DFT results

1. orthorhombic Cd₃ZnTe₂S₂ in Cmm2: DFT-PBEsol polycrystalline P-wave velocity 3.751 km/s, shear sound speed (polycrystalline) 1.805 km/s, Debye characteristic temperature from elastic data 199.8 K